DFT results

vacancy-compensated Al-doped Zn0.67Mg0.33O in the layered hexagonal phase, kept flat, with 4.17% Al and 2.08% vacancies per cation site (stress-free, one quasi-random Zn29Mg16Al2O48 cell) was studied in DFT (LDA) (remark: not checked against measurements), where its unit-cell dimension a equals 3.397 Å and its unit-cell parameter c equals 4.277 Å. one Se guest atom on free-standing monolayer 1H-WS2 with a top-and-bottom pair of V_S (closest possible) (at the transition state for passing through) was studied in r2SCAN+rVV10 (remark: bonds of the sheet break open), where its out-of-plane distance from the sheet's midplane equals 0.00 Å, its QTAIM charge of Se equals -0.65 e, its PAW-sphere magnetic moment of Se equals 0.06 Bohr magnetons, its distance d(Se–W) from the guest Se to the sheet's closest W equals 2.30 Å, its maximum displacement magnitude u_max among sheet atoms equals 0.67 Å and its strain energy of the sheet equals 5.47 eV. An N vacancy (charge 0; spin moment 1 μB; 6.0 Å into the GaN from the interface at the N face (000-1) of GaN; nearest its centre are Ga at 1.8 Å, Ga at 1.9 Å and Ga at 1.9 Å) in a stack of slab of GaN with Si3N4-covered polar faces was studied in PBEsol on HSE06 geometries (remark: atoms' shifts narrowly missed their lab check; one small model of the interface), where its average initial-state N 1s BE shift due to the defect for the 3 atoms in the lower-valued of 2 groups 3.2 Å from its center equals -0.04 eV and its mean initial-state N 1s core-level shift (CLS) in binding energy due to the defect for 4 atoms at 3.2 Å from its centre (higher in value of 2 inequivalent sets there) equals 0.03 eV. a single interstitial Ag atom in a-Ga2O3 (charge +1, mean over cells) was studied in r2SCAN+rVV10 on r2SCAN geometries (remark: not checked against measurements; a learned potential made the glass; a lower path may be missing), where its energy barrier to migrate 10 Å from the most stable site equals 2.69 eV. Within rev-vdW-DF2, the surface step Ru(acac)3* → Ru(CH3C(O)CHC(CH2)O)(acac)2* + H* on a slab of Ru(10-15) carrying 10.6 preadsorbed B atoms per nm² (1.69 nm² cell, acac: acetylacetonate) (remark: this method missed its lab check on clean surfaces' barriers; the surface itself rearranges; the search may have missed a lower arrangement of the layer; it binds differently on the clean surface) is found to have a transition-state destabilisation relative to the clean surface, both energies referenced to the gas (positive = less stable) of 2.43 eV. Within DFT (PBEsol), the band of the rock of NH2 bonded to Al (2 modes per cell) at the reacting site before the step N-H* + Hf(NEtMe)4 → N-Hf(NEtMe)3* + HNEtMe on AlN(10-10), with one NH2 on each top Al and one H on each top N (0.9 nm² cell) (remark: not checked against measurements; less sure, as it couples to atoms that were held; rough, from few k-points) is found to have an IR intensity per cell summed over both in-plane directions of 350 km/mol. O-covered Ti5Si3(0001) surface with Si/Ti termination (atomic O adlayer) (1.44 nm² cell) was studied in rev-vdW-DF2 (remark: the surface itself rearranges; lies above a mixture of thinner and denser layers in rev-vdW-DF2; may be far too high, as forms that rebuild the surface were set aside), where its Φ(θ = 18.1 nm⁻²) equals 5.31 eV and its adsorbate Bader charge, averaged over the adlayer, at 18.1 adsorbates/nm² equals -1.40 e. La on Hf's site next to La on Zr's site in HfZrO4 (Pc) (polar orthorhombic phase, Hf and Zr in alternate (001) planes, charge -1, spin 1/2, about C1 symmetry, nucleus: Zr with 7 O at 2.03 to 2.26 Å, 2.26 Å from the atom with the most spin) was studied in hybrid DFT (HSE06) (remark: this charge is never the stable one; the defect's images may have set the spin's place; the isotropic part is numerically unsure by about 3 MHz; the isotropic part lacks core polarization), where its ⁹¹Zr principal hyperfine coupling constant of smallest magnitude equals 3.35 MHz, its zirconium-91 principal hyperfine coupling (intermediate in magnitude) equals 4.70 MHz and its A(⁹¹Zr) principal value (largest in magnitude) equals 5.02 MHz.